Calculated properties

r2SCAN+rVV10 run on polar orthorhombic (Pca21) HfO2 with Gd on 6.25% of the cation sites and compensating vacancies on 1.56% of the O sites, ε_xx = ε_yy = -1% referred to the polar phase's (111) plane, this phase's own lowest-energy orientation, one SQS realization, Hf30Gd2O63 finished: effective coordination of Gd atoms = 6.4, mean bond length around Gd = 2.282 Å, effective coordination of Hf atoms = 6.7, mean bond length around Hf = 2.123 Å, effective coordination of O atoms = 3.4, mean bond length around O = 2.127 Å